Simulation summary

Q³ α-cristobalite SiO2(101) surface (4.9 SiOH nm⁻²), band of the antisymmetric O-H stretch of hydrogen-bonded OH2 bonded to La (one mode per cell) at the reacting site before the step La-O-H* + HfCl4 → La-O-HfCl3* + HCl (earlier: LaCp3 binds at O-H and loses Cp as CpH, then H2O replaces the grafted group's Cp with OH, releasing CpH (twice)), computational cell 1.6 nm² in area by r2SCAN+rVV10 (remark: other bonds also changed, which the equation doesn't show) → mean length of the stretching bonds 0.971 Å, Cartesian force constant between the bond's two atoms (along the bond) 45.0 eV/Å², hydrogen-bond length from H to O 2.07 Å